{"formula": "Ba2UCoO6", "sg": "Fm-3m", "xc": "DFT (PBEsol)", "heat of formation [eV per atom]": -2.67}
{"formula": "tetragonal Ti₄NbN₄", "sg": "I4/m", "case": "neutral missing Ti atom, 36-atom host supercell, chemical potentials taken from the elemental phases", "xc": "PET-OMat-S (machine-learned potential)", "defect formation enthalpy ΔHf [eV]": 3.59}
{"formula": "tetragonal Rh₂In₂Sn", "sg": "P4/mbm", "case": "(100) surface, film thickness 7.1 Å", "xc": "DFT (r2SCAN)", "electronic density of states near the Fermi level (within about 0.2 eV) [states/eV per atom]": 0.623}
{"formula": "PtAu15", "sg": "P-6m2", "xc": "SevenNet-0 (machine-learned potential)", "heat of formation [eV per atom]": 0.01}
{"formula": "tetragonal platinum monoboride", "sg": "I4/mmm", "case": "(100) surface, film thickness 7.6 Å", "xc": "HISS+SOC", "remark": "doubtful: it includes the strain energy of another functional's geometry", "surface energy γ [J/m²]": 2.32}
{"formula": "Ag12InSn3", "sg": "P4/mmm", "case": "neutral Ag vacancy (site 3 of 5), 32-atom cell", "xc": "vdW-DF", "electronic density of states near the Fermi level (within about 0.4 eV) [states/eV per atom]": 0.342}
{"formula": "Zr5Pb3", "sg": "P63/mcm", "xc": "DFT (PBEsol)", "electronic density of states near the Fermi level (within about 0.4 eV) [states/eV per atom]": 0.718}
{"formula": "triclinic GeSi₃C₃Sn", "sg": "P1", "xc": "r2SCAN+SOC", "electronic density of states near the Fermi level (within about 0.4 eV) [states/eV per atom]": 0.124}
{"formula": "molybdenum ditelluride", "case": "ultrathin sheet", "xc": "hybrid DFT (HSE06)", "conduction band minimum below the vacuum level [eV]": 3.63}
{"formula": "CaAu7", "sg": "Fm-3m", "case": "neutral Au interstitial, 32-atom cell, Ca-rich", "xc": "MS1", "remark": "doubtful: it includes the strain energy of another functional's geometry", "defect formation enthalpy ΔHf [eV]": 0.51}
{"formula": "monoclinic PbSnSSe", "sg": "Cm", "xc": "DFT (PBEsol)", "vt (polycrystal) [km s⁻¹]": 1.617, "Debye temperature from elastic constants [K]": 181.9}
{"formula": "Ag2CuSn", "sg": "Pmmn", "case": "(100) surface, 4.6 Å film", "xc": "DFT (PBEsol)", "surface energy γ [J/m²]": 0.85}
{"formula": "tetragonal Ba₄Hf₂ZrTiS₁₂", "sg": "I4mm", "xc": "DFT (LDA)", "volume per atom [Å³/atom]": 23.1}
{"formula": "Ti4MoBi", "sg": "C2/m", "case": "(100) surface, 14.3 Å film", "xc": "hybrid DFT (HSE06)", "work function φ [eV]": 3.41}
{"formula": "orthorhombic Zr₅CN₄", "sg": "Immm", "case": "neutral interstitial B atom, 30-atom host supercell, chemical potentials taken from the elemental phases", "xc": "DFT (r2SCAN)", "defect formation enthalpy ΔHf [eV]": 4.09}
{"formula": "monoclinic Hf₂Te₃", "sg": "P2₁/m", "case": "(010) surface, film thickness 9.7 Å", "xc": "hybrid DFT (HSE06)", "calculated band-gap energy [eV]": 0.00}